First-principles data

Calculations on a Hf atom (in C12H15HfO; bonded to O and 10 C, and to O of the surface) of the adsorbed product of the step O-Hf(MeCp)2(OMe)* + H2O → O-Hf(MeCp)2(OH)* + MeOH (earlier: Hf(MeCp)2Me(OMe) binds at O-H and loses Me as CH4) on hydroxylated m-HfO₂(1̄11) slab with 2.3 singly coordinated and 2.3 bridge-bonded OH groups per nm² of surface (surface coverage 0.76 nm⁻²) with r²SCAN on r²SCAN+rVV10 geometries (remark: the product may have lower forms) yield a Bader atomic charge q(Hf) in the electronic ground state of 2.31 e, a QTAIM charge of Hf in the presence of the core hole, including the hole's charge of 2.27 e and an increase in the adsorbate's Bader electron population with the core hole (an overestimate of the charge transfer) of 0.27.
Calculations on a Hf atom (in C4H14HfN3; bonded to 3 N, and to 2 O of the surface) of the adsorbed product of the step O-Hf(C5H5)(NMe2)2* + NH3 → O-Hf(NH2)(NMe2)2* + CpH (earlier: HfCp(NMe2)3 binds at O-H and loses NMe2 as HNMe2) on α-cristobalite SiO₂(101) surface with 4.9 single silanol groups per nm² (surface coverage 0.61 nm⁻²) with r²SCAN on r²SCAN+rVV10 geometries (remark: the product may have lower forms) yield a Bader atomic charge q(Hf) in the electronic ground state of 2.44 e, a QTAIM charge of Hf in the presence of the core hole, including the hole's charge of 2.49 e and an increase in the adsorbate's Bader electron population with the core hole (an overestimate of the charge transfer) of 0.22.
Calculations on Oᵢ–Oᵢ in ordered Hf₀.₅Zr₀.₅O₂ (Pc) (polar orthorhombic phase, Hf and Zr in alternate (001) planes, charge 0, on the O site with 2 Zr at 2.04 to 2.16 Å and 1 Hf at 2.13 Å, atom: Hf with 8 O at 2.04 to 2.66 Å, 2.7 Å from the defect) with r²SCAN yield a ground-state q_Bader(Hf) of 2.66 e and a change in Hf Bader charge relative to the perfect crystal of 0.00 e.
Calculations on a Hf atom (in C12H33HfN4; bonded to 4 N, and to O of the surface) of reacted Hf(NEtMe)4 (turned into C12H33HfN4 (with H from the slab, on O)) on (2×1)-reconstructed Si(100) surface with one Si–OH and one Si–H per dimer, all Si–OH on the same side of the row (surface coverage 0.42 nm⁻²) with r²SCAN on r²SCAN+rVV10 geometries (remark: other products may be lower) yield a Bader atomic charge q(Hf) in the electronic ground state of 2.43 e.